{"formula": "bct tin", "sg": "I4/mmm", "measured": "formation enthalpy = -0.5 kcal/mol (II)", "xc": "r2SCAN meta-GGA", "E_f [eV atom⁻¹]": 0.23}